crystal & symmetry & system & method & remark & result & experimental value \\
\hline
SnSi3Te8 & C2 & - & r²SCAN & - & formation energy -0.11 eV/atom & - \\
ScPS2 & C2/c & - & PBEsol & - & volume 19.0 Å³/atom & - \\
Gd2CN2O2 & P-3m1 & - & PBEsol & - & volume 14.2 Å³/atom & - \\
Pt2Al3 & P6_3/mmc & at 9 GPa & r²SCAN & - & lattice constant a 3.827 Å; lattice constant c 12.65 Å; density 9.750 g/cm³; mean distance to the nearest neighbour 2.467 Å; shortest distance from Al to its first shell of neighbours 2.433 Å; longest distance from Al to its first shell of neighbours 2.690 Å & Pt2Al3 (phase not stated) at ambient pressure: density = 9.862 g/cm³ (phase stable below 1794 K, X-ray) \\
FePt5 & C2/m & +2% biaxial strain in the (100) plane & MEAM (force field) & - & volume 14.7 Å³/atom & - \\
Ba3SrNb2O9 & P-3m1 & +2.25% shear strain between [0001] and [11-20] & r²SCAN & - & energy relative to the unstrained cell 1.514 meV/atom; shear stress 1.354 GPa & - \\
A15 V3Sn & - & -1.5% biaxial strain in the (111) plane & HSE12s & - & theoretical band gap 0.00 eV & unstrained V3Sn (A15, Pm-3n): band gap = 0 eV (a metal, no gap) \\
HfNbZn6 & P4/mmm & - & SevenNet-l3i5 (machine-learned potential) & without LO-TO splitting & highest zone-center phonon frequency 212 cm-1 & - \\
PtSeO4 & Cmcm & at 7.5 GPa & LDA & - & theoretical band gap 0.68 eV & - \\
Cu2CdHfSe4 & I-42m & -0.5% uniaxial strain along [001] & HSE06 & - & mean transverse strain 0.181 % & - \\
InCuAl2O4 & P-6m2 & - & WC & without LO-TO splitting & highest zone-center phonon frequency 793 cm-1 & - \\
NbAuMg & P63/mmc & - & PET-MAD-S 1.6 (machine-learned potential) & - & elastic constant C44 32.80 GPa; Poisson's ratio (Hill average) 0.324; longitudinal speed of sound in a polycrystal 4.211 km/s; transverse speed of sound in a polycrystal 2.149 km/s; elastic Debye temperature 275.5 K & - \\